{"compound": "reaction Ru(cymene)(chd)* + O* → Ru(chd)* + cyclo[C(CH(CH3)2)CHCHC(CH3)(O)CHCH]* on Ru(10-11)", "system": "chd: 1,3-cyclohexadiene, cymene: p-cymene", "method": "rev-vdW-DF2", "remark": "this method puts whole depositions too far uphill; an adsorbate's ring lies on the surface, and has nearly left its metal", "reaction energy (each species adsorbed separately) [eV]": -2.27}